Simulation summary

Crystal; System; Functional; Remark; Surface stress along the cell's 5.28 Å edge (positive if tensile) [N/m]; Surface stress perpendicular to the cell's 5.28 Å edge (positive if tensile) [N/m]; Magnitude of the shear surface stress along the cell's 5.28 Å edge [N/m]
freestanding ZrO2 membrane with (100) faces and 8 cation layers, derived from the tetragonal P42/nmc polymorph; 3.6 × 3.6 × 5.2 Å cell setting, +1.5% equibiaxial strain, adsorbate-free; r²SCAN+rVV10; "not checked against measurements; it may have no barrier to the lower form; only metastable"; 1.25; 6.58; 0.11